Simulation summary

At the DFT (PBE) level, triclinic NaHZnP2O7 (space group P-1) (-3% strain applied along the [100] axis) shows a strain energy of 2.236 meV/atom and a uniaxial stress (tension positive) of -2.047 GPa.

According to PET-MAD-S 1.6 (machine-learned potential), rhombohedral HfNbCN (space group R3m) (ε_biax = +4.5% in the (0001) plane) has a strain energy of 59.78 meV/atom and a mean biaxial stress (tension positive) of 18.01 GPa.

At the r2SCAN meta-GGA level, monoclinic ordered In0.5Ga0.5AlSe3 (space group Cm) (+2.4% (001) biaxial strain, out-of-plane dimension fixed) shows a strain energy of 8.768 meV/atom and a mean biaxial stress (tension positive) of 2.047 GPa.

According to SevenNet-l3i5 (machine-learned potential), monoclinic ordered Mg0.4Zn0.6O (space group Cm) (+1% strain applied along the [100] axis) has a strain energy of 0.590 meV/atom and a uniaxial stress (tension positive) of 1.537 GPa.